| compound | symmetry | case | method | result |
|---|---|---|---|---|
| AlTeI | Pnma | Be on Al's site | r2SCAN+rVV10 | room-temperature width of the acceptor's emission band 0.37 eV |
| Cu2BeSiTe4 | I-4 | (1 0 1) face | DFT (r2SCAN) | surface energy 0.43 J/m² |
| KSc6Zr2N9 | P63/mmc | (0001) face | DFT (r2SCAN) | work function 1.81 eV |
| BaZnSi3P4 | P21/m | - | vdW-DF-cx | net moment 0.00 μB per atom |